Calculated properties

Zr₅In₂C₃ (R3̄m, no. 166) by r2SCAN → real part ε1 of the complex permittivity for 633 nm light 4.8, Im(ε) at 633 nm 18
TaNbMo₆ (P4/mmm, no. 123) by r2SCAN → real part ε1 of the complex permittivity for 633 nm light -1.9, Im(ε) at 633 nm 26
Ba₂Pd₂Ga (Fdd2, no. 43) by r2SCAN → real part ε1 of the complex permittivity for 633 nm light -4.8, Im(ε) at 633 nm 12
Rh₃ZnGa₂ (P3̄m1, no. 164) by r2SCAN → real part ε1 of the complex permittivity for 633 nm light 3.1, Im(ε) at 633 nm 17
BaMgPd (Cmcm, no. 63) by r2SCAN+rVV10 → real part ε1 of the complex permittivity for 633 nm light -5.4, Im(ε) at 633 nm 8.9
HoNiGe₂ (Cmcm, no. 63) by r2SCAN → real part ε1 of the complex permittivity for 633 nm light 2.1, Im(ε) at 633 nm 16
Ba₂Pd₂SbAs (P6̄m2, no. 187) by r2SCAN+rVV10 → real part ε1 of the complex permittivity for 633 nm light 2.6, Im(ε) at 633 nm 9.4
SrZn₃ (Pnma, no. 62) by r2SCAN → real part ε1 of the complex permittivity for 633 nm light -12, Im(ε) at 633 nm 14
Pd12InGa3 (P4/mmm) by r2SCAN → real part ε1 of the complex permittivity for 633 nm light -4.8, Im(ε) at 633 nm 36
Pd₄Cu₅Si (P1̄, no. 2) by r2SCAN → real part ε1 of the complex permittivity for 633 nm light -9.8, Im(ε) at 633 nm 18
CaNiAuSi2 (I-4m2) by r2SCAN → real part ε1 of the complex permittivity for 633 nm light -1.4, Im(ε) at 633 nm 8.6
La₆Sn₂AsSe₃ (C2/m, no. 12) by r2SCAN+rVV10 → real part ε1 of the complex permittivity for 633 nm light 5.3, Im(ε) at 633 nm 7.6